Computed values

compound & symmetry & method & remark & net spin moment [Bohr magnetons per atom] \\
\hline
Y2TiLi6 & P6/mmm & PBEsol+SOC & doubtful & 0.0 \\